Calculated properties

* Ge5Hf4Se5 (No. 107): r2SCAN+rVV10 total magnetic moment per atom 0.00 μB per atom